{"compound": "CsCl-type NiAl(110) / 4 atomic planes of W2N (fcc metal with ordered N in half of its octahedral holes)(001) / CsCl-type NiAl(110) junction", "system": "listed from the bottom up, matched at 3:2:3 surface cells, strained by up to 3.7%, each crystal's close-packed rows turned from the last one's by 11° then 11°", "method": "r²SCAN", "remark": "an idealized interface", "net QTAIM charge per unit area of the lower NiAl [e/nm²]": 1.4, "σ_Bader(W2N) [e/nm²]": -2.8, "net Bader charge per unit area of the upper NiAl [e/nm²]": 1.4}
{"compound": "CsCl-type NiAl(110) / C11b WSi2(110) junction", "system": "listed from the bottom up, matched at 8:5 surface cells, strained by up to 1.6%, each crystal's close-packed rows turned from the last one's by 24°", "method": "r²SCAN", "remark": "an idealized interface", "net QTAIM charge per unit area of the lower NiAl [e/nm²]": 1.7, "net Bader charge per unit area of the upper WSi2 [e/nm²]": -1.7}